When slip by 1/2[1-10] on (111) in ZnSe (F-43m) (in the shuffle set, with 10×10²⁰ free holes per cm³) is calculated with PBEsol on r2SCAN geometries (remark: not checked against measurements), the unstable stacking fault energy (also relaxed sideways) is 696 mJ/m². We ran LDA on r2SCAN geometries on slip by 1/2[1-10] on (111) in BAs (F-43m) (in the shuffle set) (remark: not checked against measurements) and found that its unstable stacking fault energy (relaxed only along the normal) is 3037 mJ/m². When slip by 1/2[1-10] on (111) in Ge (Fd-3m) (in the shuffle set, under 2% tensile biaxial strain in the plane) is calculated with LDA on r2SCAN geometries (remark: not checked against measurements), the unstable stacking fault energy (relaxed only along the normal) is 1298 mJ/m². We ran RPBE on r2SCAN geometries on 1/3[1̄21̄0](101̄0) slip in Sc (P6₃/mmc, No. 194) (remark: not checked against measurements) and found that its unstable stacking fault energy (relaxed only along the normal) is 224 mJ/m². We ran PBEsol on r2SCAN geometries on 1/2[11̄0](111) slip in ZnS (F4̄3m, No. 216) (in the shuffle set, with 10×10²⁰ free electrons per cm³) (remark: not checked against measurements) and found that its unstable stacking fault energy (also relaxed sideways) is 638 mJ/m². We ran HSE06 on r2SCAN geometries on slip on (101̄0) with slip vector [0001] in SiC (P6₃mc, No. 186) (between atomic planes 1.78 Å apart) (remark: not checked against measurements) and found that its unstable stacking fault energy (relaxed only along the normal) is 4913 mJ/m². We ran r²SCAN on 1/2[11̄1](110) slip in RuAl (Pm3̄m, No. 221) (under 2% tensile biaxial strain in the plane) (remark: not checked against measurements; this method probably overstates the magnetism) and found that its unstable stacking fault energy (relaxed only along the normal) is 1087 mJ/m², its fraction of the slip at the energy's maximum (relaxed only along the normal) is 0.53, its greatest restoring stress (relaxed only along the normal) is 12.98 GPa and its fault energy after the whole slip (relaxed only along the normal) is 740 mJ/m². When slip on (010) with slip vector [100] in MoSi₂ (I4/mmm, No. 139) (between atomic planes 1.60 Å apart) is calculated with RPBE on r2SCAN geometries (remark: not checked against measurements), the unstable stacking fault energy (also relaxed sideways) is 2061 mJ/m². We ran LDA on r2SCAN geometries on 1/2[11̄1](110) slip in Mo (Im3̄m, No. 229) (remark: not checked against measurements) and found that its unstable stacking fault energy (relaxed only along the normal) is 1493 mJ/m². We ran LDA on r2SCAN geometries on slip on (001) with slip vector [010] in Ni₂Si (Pnma, No. 62) (between atomic planes 0.61 Å apart, axes b < a < c) (remark: not checked against measurements) and found that its unstable stacking fault energy (relaxed only along the normal) is 1850 mJ/m². When slip by 1/2[1-11] on (110) in CoAl (Pm-3m) (under 3% compressive strain along the plane's normal, counting the work against that constant stress) is calculated with PBEsol on r2SCAN geometries (remark: not checked against measurements), the unstable stacking fault energy (also relaxed sideways) is 1541 mJ/m². When slip by 1/2[1-10] on (111) in TiN (Fm-3m) is calculated with LDA on r2SCAN geometries (remark: not checked against measurements), the unstable stacking fault energy (relaxed only along the normal) is 2689 mJ/m². When 1/2[11̄1](110) slip in RhAl (Pm3̄m, No. 221) (under 3% compressive strain along the plane's normal, counting the work against that constant stress) is calculated with RPBE on r2SCAN geometries (remark: not checked against measurements; the energy rises all the way to the end), the unstable stacking fault energy (relaxed only along the normal) is 1503 mJ/m². When slip on (001) with slip vector [100] in HfSi₂ (Cmcm, No. 63) (between atomic planes 1.82 Å apart, axes c < a < b) is calculated with LDA on r2SCAN geometries (remark: not checked against measurements), the unstable stacking fault energy (also relaxed sideways) is 1452 mJ/m². We ran LDA on r2SCAN geometries on 1/6[1̄1̄2](111) slip in HfN (Fm3̄m, No. 225) (remark: not checked against measurements) and found that its unstable stacking fault energy (relaxed only along the normal) is 1668 mJ/m² and its fault energy after the whole slip (relaxed only along the normal) is 1099 mJ/m². When slip by 1/2[1-11] on (110) in IrAl (Pm-3m) (under 3% compressive strain along the plane's normal, counting the work against that constant stress) is calculated with RPBE on r2SCAN geometries (remark: not checked against measurements; the energy rises all the way to the end), the unstable stacking fault energy (relaxed only along the normal) is 1696 mJ/m². We ran PBEsol on r2SCAN geometries on 1/3[1̄21̄0](101̄0) slip in Zr (P6₃/mmc, No. 194) (under 2% tensile biaxial strain in the plane) (remark: not checked against measurements) and found that its unstable stacking fault energy (relaxed only along the normal) is 288 mJ/m². We ran r²SCAN on slip on (010) with slip vector [001] in SnO₂ (P4₂/mnm, No. 136) (between atomic planes 0.92 Å apart) (remark: not checked against measurements) and found that its unstable stacking fault energy (also relaxed sideways) is 2628 mJ/m² and its fraction of the slip at the energy's maximum (also relaxed sideways) is 0.5. We ran RPBE on r2SCAN geometries on slip by 1/6[11-2] on (111) in Ru (Fm-3m) (beside an intrinsic fault, as in twinning) (remark: not checked against measurements) and found that its unstable stacking fault energy (relaxed only along the normal, relative to the perfect crystal) is 182 mJ/m² and its fault energy after the whole slip (relaxed only along the normal, relative to the perfect crystal) is -375 mJ/m². We ran RPBE on r2SCAN geometries on 1/3[21̄1̄0](0001) slip in Zn (P6₃/mmc, No. 194) (remark: not checked against measurements) and found that its unstable stacking fault energy (also relaxed sideways) is 99.6 mJ/m². We ran HSE06 on r2SCAN geometries on slip by 1/2[1-10] on (111) in GaAs (F-43m) (in the shuffle set, under 3% compressive strain along the plane's normal, counting the work against that constant stress) (remark: not checked against measurements) and found that its unstable stacking fault energy (relaxed only along the normal) is 1361 mJ/m². We ran r²SCAN on 1/2[110](001) slip in PbSe (Fm3̄m, No. 225) (between atomic planes 3.09 Å apart) (remark: not checked against measurements) and found that its unstable stacking fault energy (relaxed only along the normal) is 275 mJ/m², its fraction of the slip at the energy's maximum (relaxed only along the normal) is 0.5 and its greatest restoring stress (relaxed only along the normal) is 2.10 GPa. When slip by 1/2[1-10] on (111) in CoSi2 (Fm-3m) (between atomic planes 0.77 Å apart, between its closer planes) is calculated with r²SCAN (remark: not checked against measurements; this method probably overstates the magnetism), the unstable stacking fault energy (relaxed only along the normal) is 3176 mJ/m², the fraction of the slip at the energy's maximum (relaxed only along the normal) is 0.5 and the greatest restoring stress (relaxed only along the normal) is 36.76 GPa. We ran PBEsol on r2SCAN geometries on 1/2[11̄0](110) slip in ZnTe (F4̄3m, No. 216) (remark: not checked against measurements) and found that its unstable stacking fault energy (also relaxed sideways) is 661 mJ/m².